First-principles data

* gaseous (diisopropylamino)silane (SiH3(NiPr2)), N atom (bonded to 2 C and Si), isolated molecule: HSE06 ΔSCF on r2SCAN+rVV10 geometries nitrogen 1s ionisation energy referred to the vacuum level and calibrated against one measured line 403.66 eV, shift in N 1s core ionisation energy relative to nitrogen attached to 3 H in NH3 gas -1.86 eV
* amorphous In-Ga oxide (In:Ga = 1:2), H atom (neighbours Ga at 1.72 Å (which has 4 O), Ga at 1.82 Å (4 O); nearest O at 2.31 and 2.41 Å) at an O vacancy holding one H (charge +1; as H on metal; the missing O was bonded to 4 Ga; nearest metals Ga at 1.8 Å, Ga at 2.0 Å, Ga at 2.2 Å, Ga at 2.2 Å and Ga at 3.3 Å): HSE06 on r2SCAN geometries (remark: such values missed their lab check, which had only other elements; a learned potential made the glass) C_Q(²H) -0.041 MHz, EFG tensor asymmetry 0.60
* β-Si3N4(0001) with 6.0 NH2 and 6.0 NH per nm², band of the N-H stretch of hydrogen-bonded NH2 bonded to two Si (the lower in wavenumber of 2 such; one mode per cell) at the reacting site after the step N-H* + MoCl5 → N-MoCl4* + HCl, 1.5 nm² cell: rev-vdW-DF2 (remark: the product may have lower forms) average length of the stretching bonds 1.065 Å
* α-cristobalite SiO2(101) surface with 4.9 Si-CH3 groups per nm², O atom (in O3; bonded to 2 O) of reacted O3 (turned into CH3O3 (with CH3 from the slab, on Si)), surface concentration Γ = 0.61 nm⁻²: HSE06 ΔSCF on r2SCAN+rVV10 geometries (remark: not checked against measurements; other products may be lower; less sure, as electrons probably drifted into a level that the hole pulls down) core-level O 1s binding-energy shift (relative to O bonded to 2 O in gaseous O3) -7.36 eV